Task: estimate the DFT (PBEsol) result for orthorhombic NiRhNb (100) (space group Amm2, orthorhombic) (film 5.8 angstroms in thickness).
Answer: surface energy 2.63 J/m2

Task: estimate the r2SCAN+rVV10 result for the (001) surface of TiTaO4 (space group P2/c) (5.0 Å film).
Answer: surface energy 1.51 J/m2